First-principles data

DD-PBE0 on HSE06 geometries gives a Tc dopant on a Hf site in m-hafnia (charge +1, spin 1, about C1 symmetry, nucleus: O with 1 Tc at 1.99 Å and 2 Hf at 2.09 Å, 1.99 Å from the atom with the most spin) a ¹⁷O isotropic hyperfine coupling constant of -2.52 MHz, an anisotropic ¹⁷O hyperfine coupling constant b (A∥ = a + 2b) of -3.05 MHz, an eQV_zz/h at the ¹⁷O nucleus of -4.20 MHz and a Voronoi spin population of the atom of 0.037 electrons.

r2SCAN on HSE06 geometries predicts that Si on Al's site next to Zn on Al's site in alpha-Al2O3 (R-3c) (charge -1, spin 1/2, about C1 symmetry, nucleus: O with 3 Al at 1.80 to 1.91 Å, 2.3 Å from the atom with the most spin) (remark: this charge is never the stable one; in a test radical the isotropic part was over 25% off the all-electron value) has a ¹⁷O isotropic hyperfine coupling constant of -103 MHz and an anisotropic ¹⁷O hyperfine coupling constant b (A∥ = a + 2b) of -11.7 MHz.

hybrid DFT (HSE06) gives a P dopant on a Si site neighboring a P dopant on a Si site in zircon-type hafnium orthosilicate (charge +1, spin 1/2, about C1 symmetry, nucleus: O with 1 P at 1.68 Å and 2 Hf at 2.11 to 2.19 Å, 1.68 Å from the atom with the most spin) (remark: this charge is never the stable one) a ¹⁷O isotropic hyperfine coupling constant of -152 MHz, an anisotropic ¹⁷O hyperfine coupling constant b (A∥ = a + 2b) of -27.6 MHz, an eQV_zz/h at the ¹⁷O nucleus of -4.25 MHz, a η_Q of 0.61, a Voronoi spin population of the atom of 0.173 electrons and a local s-channel spin population (PAW-sphere projection) of 0.017 electrons.

DD-PBE0 on HSE06 geometries predicts that W on Zr's site in monoclinic ZrO2 (P21/c) (charge -1, spin 3/2, about C1 symmetry, nucleus: O with 2 Zr at 2.04 to 2.13 Å and 1 W at 2.12 Å, 2.12 Å from the atom with the most spin) has a ¹⁷O isotropic hyperfine coupling constant of 2.35 MHz, an anisotropic ¹⁷O hyperfine coupling constant b (A∥ = a + 2b) of 1.17 MHz, an eQV_zz/h at the ¹⁷O nucleus of -2.19 MHz and a Voronoi spin population of the atom of 0.082 electrons.